a single Pt adatom at an A step (with a square microfacet) of Rh(111)
functional: PBEsol
nearest-neighbor Rh distance at the step foot: 2.56 Å
Bader charge at the foot of the step: -0.26 e
absolute Hirshfeld spin moment at the foot of the step: 0.00 Bohr magnetons